Calculated properties

Task: estimate the DFT-r2SCAN result for AlNiCa2O5 (Ima2, No. 46).
Answer: mass per unit volume 3.96 g/cc, decomposition energy ΔE_d (compound minus competing phases) 17 meV atom⁻¹, crystal binding energy relative to isolated atoms 5.63 eV per atom and density of states at the Fermi energy 0.08 per eV per atom

Task: estimate the r²SCAN+rVV10 result for Co2Na4Rb2O5 (P4_2/mnm, No. 136).
Answer: mass per unit volume 3.75 g/cc, decomposition energy ΔE_d (compound minus competing phases) -14 meV atom⁻¹ and crystal binding energy relative to isolated atoms 3.75 eV per atom

Task: estimate the DFT-r2SCAN result for MoNiP8 (P-31c).
Answer: mass per unit volume 4.53 g/cc, decomposition energy ΔE_d (compound minus competing phases) 17 meV atom⁻¹, crystal binding energy relative to isolated atoms 4.05 eV per atom and density of states at the Fermi energy 0.14 per eV per atom

Task: estimate the DFT-r2SCAN result for ordered Ba0.5Ca0.5ZrO3 (Imm2, No. 44).
Answer: mass per unit volume 5.42 g/cc, decomposition energy ΔE_d (compound minus competing phases) 44 meV atom⁻¹ and crystal binding energy relative to isolated atoms 6.81 eV per atom